First-principles data

1. gas-phase protonolysis MoOCl3 + (CH3)3CNH2 → MoO((CH3)3CNH)Cl2 + HCl: r²SCAN-D4//ωB97X-D3(BJ) (remark: the same calculation in ωB97M-V missed its lab check on activation energies) activation enthalpy ΔH‡ at 298 K for the doublet pathway from isolated reactants 13.1 kJ/mol